DFT results

Task: estimate the r2SCAN+rVV10 with HSE06 band edges result for In2S3(001) [I4_1/amd] covered by Nb(100) [Im-3m] (remark: this method failed a lab check: a barrier's change between two metals on one substrate).
Answer: Schottky barrier height for electrons 0.100 eV and Schottky barrier height for holes 1.83 eV

Task: estimate the r2SCAN+rVV10 with HSE06 band edges result for Pnma NiGe(101) on P2/c GdTaO4(010) (remark: this method failed a lab check: a barrier's change between two metals on one substrate; 4f levels left out).
Answer: Schottky barrier height for electrons 1.05 eV and Schottky barrier height for holes 4.55 eV

Q: What does r2SCAN+rVV10 with HSE06 band edges give for CdZnTe2(100) [P-4m2] [zincblende (110)] covered by MoP(10-11) [P-6m2] (remark: this method failed a lab check: a barrier's change between two metals on one substrate)?
A: The Schottky barrier height for electrons is 1.29 eV and the Schottky barrier height for holes is 0.241 eV.

Task: estimate the r2SCAN+rVV10 with HSE06 band edges result for CaHI(001) [P4/nmm] covered by YP(100) [Fm-3m] (remark: this method failed a lab check: a barrier's change between two metals on one substrate).
Answer: Schottky barrier height for electrons 0.728 eV and Schottky barrier height for holes 3.19 eV

Q: What does r2SCAN+rVV10 with HSE06 band edges give for RbSmSe2(10-14) [R-3m] covered by Ag(111) [Fm-3m], fit 2 (remark: this method failed a lab check: a barrier's change between two metals on one substrate; 4f levels left out)?
A: The Schottky barrier height for electrons is 0.608 eV and the Schottky barrier height for holes is 1.90 eV.

Q: What does r2SCAN with HSE06 band edges give for Er3Si5 on ZnS(110) (remark: this method failed a lab check: a barrier's change between two contacts on one III–V crystal; this method failed a lab check: a barrier's change between two nitrides or other such compounds on Si or Ge; 4f levels left out)?
A: The Schottky barrier height for electrons is 1.15 eV and the Schottky barrier height for holes is 2.21 eV.

Q: What does r2SCAN+rVV10 with HSE06 band edges give for SiC(110) [F-43m] covered by NbN(100) [Fm-3m], fit 2 (remark: this method failed a lab check: a barrier's change between two metals on one substrate)?
A: The Schottky barrier height for electrons is 0.714 eV and the Schottky barrier height for holes is 1.51 eV.

Task: estimate the r2SCAN with HSE06 band edges result for Ge(001) covered by Ru.
Answer: Schottky barrier height for electrons 0.601 eV and Schottky barrier height for holes 0.0516 eV
As measured, Ru on Ge has a Schottky barrier for electrons of 0.38 eV (300 K, n-type; average where reported values spread).